DFT results

| Formula | Space group | Theory | Remark | Energy of mixing from V2CrCo and Nb2CrCo in the P4/mmm structure [meV/atom] |
|---|---|---|---|---|
| tetragonal NbVCrCo | I4/mmm | LDA | doubtful: it includes the strain energy of another functional's geometry | 73.82 |